Calculated properties

Compound; Space group; System; Theory; Remark; Result
Ba2BeN2; I4/mmm, #139; under uniaxial strain of -0.75% in the [100] direction; DFT-PBEsol; doubtful; static dielectric constant ε_0 44
BaMgO8S2; R-3, #148; -1.2% (10-10) biaxial strain; DFT-r2SCAN; -; volume 12 Å3/atom
NbMoCN; R3m; at 2.5 GPa; rMS-RPBEl; -; volume 11 Å3/atom
FeMn3Ti2; R-3m, #166; -; SevenNet-0 (machine-learned potential); without LO-TO splitting; maximum zone-center phonon frequency (no LO-TO splitting) 331 1/cm